Ba8Sr8Ca8Mo8O47S (Imm2); r2SCAN meta-GGA; mass density: 5.19 g/cm^3; E_compound − E_competing phases: 55 meV per atom; atomization energy per atom: 5.72 eV/atom
Fe2(C2O4)(HPO4)2·2H2O (P-1); r²SCAN+rVV10; mass density: 2.70 g/cm^3; E_compound − E_competing phases: 26 meV per atom; atomization energy per atom: 4.91 eV/atom
LaVO3 (Pnma); r²SCAN+U; mass density: 6.51 g/cm^3; E_compound − E_competing phases: -61 meV per atom
cubic Pb2MgWO6; r2SCAN meta-GGA; mass density: 9.42 g/cm^3; E_compound − E_competing phases: 16 meV per atom; atomization energy per atom: 5.32 eV/atom; vs measured: Pb2MgWO6 (C2221): density 9190 kg/m³, or 9.19 g/cm³
Nd3Ni6Ga2 (Im-3m); r2SCAN meta-GGA; mass density: 8.44 g/cm^3; E_compound − E_competing phases: 16 meV per atom; density of states at the Fermi energy: 0.74 per eV per atom
anhydrite III (CaSO4) (P6222); r2SCAN meta-GGA; mass density: 2.55 g/cm^3; E_compound − E_competing phases: 13 meV per atom; atomization energy per atom: 5.11 eV/atom; vs measured: density 2.61 g/cm³ (soluble anhydrite, 298 K); CaSO4 (Cmcm): cohesive energy 2887.8 kJ/mol, or 4.9883 eV per atom (298.15 K, enthalpy of atomisation at 298 K)
CaCuGa (C2/m); r2SCAN meta-GGA; mass density: 4.92 g/cm^3; E_compound − E_competing phases: 23 meV per atom; atomization energy per atom: 3.31 eV/atom; density of states at the Fermi energy: 0.43 per eV per atom
ZnMoTeO6 (P21212); r²SCAN+rVV10; mass density: 5.52 g/cm^3; E_compound − E_competing phases: 13 meV per atom; atomization energy per atom: 4.74 eV/atom; vs measured: density 5.412 g/cm³ (orthorhombic, from X-ray cell)
TlAgO2 (R-3m); r²SCAN+rVV10; mass density: 8.91 g/cm^3; E_compound − E_competing phases: 4 meV per atom; atomization energy per atom: 3.39 eV/atom
Mg2GeN2 (P42/mbc); r2SCAN meta-GGA; mass density: 4.19 g/cm^3; E_compound − E_competing phases: 125 meV per atom; atomization energy per atom: 4.01 eV/atom; density of states at the Fermi energy: 0.03 per eV per atom
C2F6 (C2/m); r²SCAN+rVV10; mass density: 2.49 g/cm^3; E_compound − E_competing phases: 66 meV per atom; atomization energy per atom: 4.43 eV/atom
AgBiS2 (Pnma); r²SCAN+rVV10; mass density: 6.44 g/cm^3; E_compound − E_competing phases: 38 meV per atom; atomization energy per atom: 3.26 eV/atom; vs measured: AgBiS2 (matildite, P-3m1): density 6.9 g/cm³ (measured density)
Ta2S (Pbcm); DFT-LDA; mass density: 13.00 g/cm^3; E_compound − E_competing phases: 11 meV per atom; density of states at the Fermi energy: 0.38 per eV per atom
La3B6C2N (C2/m); r2SCAN meta-GGA; mass density: 5.63 g/cm^3; E_compound − E_competing phases: 63 meV per atom; atomization energy per atom: 6.42 eV/atom; density of states at the Fermi energy: 0.23 per eV per atom
MnPt3B (Pm-3m); r2SCAN meta-GGA; mass density: 14.83 g/cm^3; E_compound − E_competing phases: 177 meV per atom; atomization energy per atom: 5.60 eV/atom; density of states at the Fermi energy: 0.77 per eV per atom
TiO2 (P3221); r2SCAN meta-GGA; mass density: 2.46 g/cm^3; E_compound − E_competing phases: 135 meV per atom; atomization energy per atom: 6.65 eV/atom; vs measured: TiO2 (phase not stated): cohesive energy 6.47 eV per atom; TiO2 (tetragonal): density 4.26 g/cm³ (colourless tetragonal form)
Lu4N2S3 (C2/m); r2SCAN meta-GGA; mass density: 7.73 g/cm^3; E_compound − E_competing phases: 15 meV per atom; atomization energy per atom: 6.17 eV/atom
Ba5Ru2O10 (P63/mmc); r2SCAN meta-GGA; mass density: 6.31 g/cm^3; E_compound − E_competing phases: 9 meV per atom; atomization energy per atom: 5.36 eV/atom
Sr4Mg3Au (P4/mmm); r2SCAN meta-GGA; mass density: 3.77 g/cm^3; E_compound − E_competing phases: 73 meV per atom; atomization energy per atom: 2.18 eV/atom; density of states at the Fermi energy: 0.80 per eV per atom
clinopyroxene MgGeO3; r2SCAN meta-GGA; mass density: 4.43 g/cm^3; E_compound − E_competing phases: -8 meV per atom; atomization energy per atom: 5.17 eV/atom; vs measured: MgGeO3 (ilmenite, R-3): density 4.97 g/cm³
SrAu2SnS4 (C2221); r2SCAN meta-GGA; mass density: 6.13 g/cm^3; E_compound − E_competing phases: 17 meV per atom; atomization energy per atom: 3.78 eV/atom
Pt2S3 (C2/m); r²SCAN+D4; mass density: 8.57 g/cm^3; E_compound − E_competing phases: 209 meV per atom
Ba(ClO3)2·H2O (C2/c); r²SCAN+rVV10; mass density: 3.34 g/cm^3; E_compound − E_competing phases: 83 meV per atom; atomization energy per atom: 3.44 eV/atom; vs measured: density 3.18 g/cm³ (monoclinic, 298 K)
Na7Sr8Mn8CuH48 (Imm2); HSE06 hybrid DFT; mass density: 2.88 g/cm^3; E_compound − E_competing phases: 27 meV per atom
LaSbOSe2 (P4/nmm); optB86b-vdW; mass density: 6.01 g/cm^3; E_compound − E_competing phases: -9 meV per atom
Zr36Be (C2), without spin polarization; r2SCAN meta-GGA; mass density: 6.37 g/cm^3; atomization energy per atom: 5.59 eV/atom; density of states at the Fermi energy: 0.841 per eV per atom
weberite-type Sm3TaO7 (Cmcm); HSE06 hybrid DFT; mass density: 8.05 g/cm^3; E_compound − E_competing phases: -23 meV per atom
ScPd2Sb (Fm-3m); r2SCAN meta-GGA; mass density: 8.90 g/cm^3; E_compound − E_competing phases: 105 meV per atom; atomization energy per atom: 4.54 eV/atom; density of states at the Fermi energy: 0.32 per eV per atom
Pd5Te7 (C2/m); r2SCAN meta-GGA; mass density: 8.09 g/cm^3; E_compound − E_competing phases: 103 meV per atom; atomization energy per atom: 3.28 eV/atom; density of states at the Fermi energy: 0.51 per eV per atom
Ca3Cu4 (Immm); r2SCAN meta-GGA; mass density: 4.07 g/cm^3; E_compound − E_competing phases: 22 meV per atom; atomization energy per atom: 3.21 eV/atom; density of states at the Fermi energy: 0.46 per eV per atom
La2Co7 (R-3m); r2SCAN meta-GGA; mass density: 8.25 g/cm^3; E_compound − E_competing phases: 91 meV per atom; atomization energy per atom: 4.49 eV/atom; density of states at the Fermi energy: 0.90 per eV per atom
B3 BeS; r2SCAN meta-GGA; mass density: 2.36 g/cm^3; E_compound − E_competing phases: -1222 meV per atom; atomization energy per atom: 4.60 eV/atom; vs measured: density 2.37 g/cm³ (cubic, theoretical density), cohesive energy 200 kcal/mol (four-coordinate structure)